DFT-PBEsol gives a (110) slab of Ca1 Mg1 Y1 Zn1 in P4mm, #99 (12.6 Å thick) a γ_surf of 0.88 J/m².
HSE03 gives ordered ZrNbFe2As1.5P0.5 in Pm, #6 a DOS within ~0.4 eV of E_F of 0.486 states/eV per atom.